{"compound": "monoclinic Ti5Te8", "space_group": "C2/m, no. 12", "system": "neutral vacant Ti site (8-fold site), supercell of 26 atoms, under tellurium-rich conditions", "method": "DFT-HSE06", "remark": "doubtful: it includes the strain energy of another functional's geometry", "formation enthalpy [eV]": -1.05}
{"compound": "monoclinic AgBi2S3Cl (010)", "space_group": "P2_1/m, no. 11", "system": "d_slab = 9.9 Å", "method": "PET-OMat-S (machine-learned potential)", "specific surface energy [J/m^2]": 0.34}
{"compound": "orthorhombic Ca2PtP", "space_group": "Amm2, no. 38", "method": "SevenNet-l3i5 (machine-learned potential)", "lowest ω_opt(Γ) (< 0 if imaginary) [cm-1]": 108.0}
{"compound": "trigonal Co2PdNi", "space_group": "P3m1, no. 156", "method": "DFT-r2SCAN", "unit-cell edge length a [Å]": 2.580, "unit-cell parameter c [Å]": 16.55}
{"compound": "rhombohedral RhPt3Sb8 (0001)", "space_group": "R-3, no. 148", "system": "d_slab = 11.1 Å", "method": "SOGGA", "electron work function [eV]": 4.44}
{"compound": "tetragonal RuRh4Al5 (101)", "space_group": "P4/mmm, no. 123", "system": "d_slab = 8.7 Å", "method": "r2SCAN+SOC", "remark": "doubtful: it includes the strain energy of another functional's geometry", "specific surface energy [J/m^2]": 2.87}
{"compound": "TaSn3S4Se4", "space_group": "P2/m", "method": "rVV10", "N(E) within ~0.4 eV of E_F [states/eV per atom]": 0.214}
{"compound": "YPdGe2", "space_group": "P21/m", "system": "(010) surface, 8.5 Å film", "method": "optPBE-vdW", "remark": "doubtful: it includes the strain energy of another functional's geometry", "specific surface energy [J/m^2]": 0.89}
{"compound": "Ga2Al3P3Sb2", "space_group": "Imm2", "system": "neutral P-on-Ga antisite, 30-atom cell", "method": "DFT-r2SCAN", "average outward movement of the atoms coordinating the defect site [Å]": 0.037, "largest displacement of a host atom [Å]": 0.239}
{"compound": "tetragonal SrCo2Ga2", "space_group": "I4/mmm, no. 139", "system": "neutral vacant Ga site, cell size N_atoms = 25", "method": "PBEsol+DMFT", "largest lasting magnetic moment of any d shell in the paramagnetic regime [μB]": 0.545, "maximum short-time (τ = 0) d-shell moment [μB]": 1.502}
{"compound": "L10 NiFe", "space_group": "P4/mmm", "system": "Re substituting for Ni, 6.25% Re", "method": "DFT-PBEsol", "remark": "doubtful", "N(E) within ~0.4 eV of E_F [states/eV per atom]": 0.895, "spin polarisation of the electronic states near the Fermi level [%]": -17.78, "total magnetic moment per cell [μB]": 47, "highest spin moment of any atom [μB]": 2.534}
{"compound": "rhombohedral KPtF6 (potassium hexafluoroplatinate(V))", "space_group": "R-3m, no. 166", "system": "(11-20) facet, d_slab = 3.8 Å", "method": "DFT-HSE06", "theoretical E_g [eV]": 0.00}